DFT results

TaRu7 (P-6m2) by r2SCAN → shear modulus 165 GPa, Young's modulus 422 GPa
Be4AsTe3 (I-42m, tetragonal) by r²SCAN+rVV10 → shear modulus 29 GPa, Young's modulus 75 GPa
Mg4HfN4 (P2/m) by r2SCAN → shear modulus 65 GPa, Young's modulus 168 GPa
rock-salt magnesium telluride by r2SCAN → shear modulus 34 GPa, Young's modulus 83 GPa
CuBO2 (I-4m2) by r2SCAN → shear modulus 85 GPa, Young's modulus 226 GPa
HgAuAg (P3m1, trigonal) by r²SCAN+rVV10 → shear modulus 18 GPa, Young's modulus 51 GPa
BiNa2SbSe4 (P21/m, monoclinic) by r2SCAN → shear modulus 22 GPa, Young's modulus 55 GPa
AgFeS2 (I-42d) by r2SCAN → shear modulus 16 GPa, Young's modulus 45 GPa
Ta4O7F5 (C2/m, monoclinic) by r2SCAN → shear modulus 75 GPa, Young's modulus 196 GPa
Ni5O6 (C2/m, monoclinic) by r²SCAN+U → shear modulus 86 GPa, Young's modulus 220 GPa
Al8Cu11Ni (R-3m, rhombohedral) by r2SCAN → shear modulus 41 GPa, Young's modulus 111 GPa
V6TiO17 (C2/m, monoclinic) by r²SCAN+D4 → shear modulus 25 GPa, Young's modulus 61 GPa